[DFT (r2SCAN)] Y₃CmV₄O₁₆ [C222]: a-axis hole effective mass = 5.2 m₀, hole effective mass along b = 42 m₀
[DFT (r2SCAN)] V₂W₃Mo₄ [P3̄m1]: plasma frequency ωp = 6.56 eV, rms electron group velocity at EF = 7.50 ×10⁵ m/s, ρλ = 9.03 ×10⁻¹⁶ Ω m², minimum unscreened plasma frequency = 6.35 eV, maximum Drude plasma frequency = 6.66 eV, ρ0λ along the best axis = 8.94 ×10⁻¹⁶ Ω m²